crystal	space group	theory	remark	energy of formation [eV/atom]
HfRuSi	P-62m	r2SCAN meta-GGA	-	-0.99
PbSi3C2Ge2	P3m1	PET-OMAD-S (machine-learned potential)	-	0.21
cubic lutetium pyrogermanate	-	DFT (PBE)	-	-2.65
Ba3Zr2Te7	I4/mmm	LAK	doubtful: it includes the strain energy of another functional's geometry	-1.27